Computed values

| Compound | Space group | Case | Functional | Remark | Result |
|---|---|---|---|---|---|
| α-quartz SiO$_{2}$ | - | Cu$_{Si}$ defect, charge -2, spin 1/2, about C2 symmetry, nucleus: O with 2 Si at 1.59 to 1.64 Å, 4.37 Å from the atom with the most spin, mean of 2 alike | PBEsol on HSE06 geometries | - | ¹⁷O A$_{iso}$ -4.13 MHz; anisotropic part b of the ¹⁷O hyperfine interaction (A∥ = a$_{iso}$ + 2b) -0.58 MHz; ¹⁷O quadrupole coupling constant -5.05 MHz; Voronoi spin population of the atom 0.004 electrons |
| monoclinic HfO2 | P21/c | Sc on Hf's site, charge 0, spin 1/2, about C1 symmetry, nucleus: O with 2 Hf at 2.14 to 2.23 Å and 1 Sc at 2.19 Å, with the most spin | r2SCAN on HSE06 geometries | a lower, rearranged state exists; in a test radical the isotropic part was over 25% off the all-electron value | ¹⁷O A$_{iso}$ -79.7 MHz; anisotropic part b of the ¹⁷O hyperfine interaction (A∥ = a$_{iso}$ + 2b) -102 MHz |